An O atom (bonded to 1 In, 1 Ga and 2 Zn at 1.86 to 2.32 Å) in low-density non-crystalline InGaZnO$_4$ (mass density 4.75 g/cm³) (non-defective cell, melt-quench realization 8) was studied in HSE06 on r²SCAN geometries (remark: such values missed their lab check; a learned potential made the glass), where its electric quadrupole coupling constant C_Q of the O-17 nucleus equals -2.27 MHz.
Within LAK on r²SCAN geometries, an O atom (bonded to 2 In, 1 Ga and 1 Zn; 2.58 Å from the defect) at interstitial H (charge -1; as H on metal; nearest metals Zn at 1.7 Å, In at 2.1 Å, Ga at 2.2 Å, In at 3.2 Å and In at 3.7 Å) in amorphous indium gallium zinc oxide with an atomic ratio of In:Ga:Zn = 4:1:1 (remark: such values missed their lab check; a learned potential made the glass; usually not the lowest form at this charge; includes a lasting rearrangement of the glass) is found to have an electric quadrupole coupling constant C_Q of the O-17 nucleus of -3.12 MHz.